Calculated properties

AcAlN2 (100) (P21/c, no. 14)
functional: r²SCAN
surface energy: 0.74 J/m2

CsNaGe2O5 (P21/c), (001) surface
functional: r²SCAN
surface energy: 0.35 J/m2

Ta3Ru2Hg2 (001) (I4/mmm, no. 139)
functional: r²SCAN
surface energy: 0.87 J/m2

Sn2SbSe6 (P-31m), (10-11) surface
functional: r2SCAN+rVV10
surface energy: 0.33 J/m2